## ferric titanate (Fe2TiO5) (C2/c)
r2SCAN results
largest atomic moment: 3.68 μB
magnetisation: 0.00 T
lead of parallel spins over the best other order: -237 meV per magnetic atom

## Hf3Sn2 (P4/mbm)
r2SCAN results
formation energy: -0.36 eV/atom

## TlSb (C2/m)
r2SCAN+rVV10 results
net magnetic moment: 0.00 μB/atom

## IrPt5 (C2/m)
r2SCAN results
volume: 15.1 Å³/atom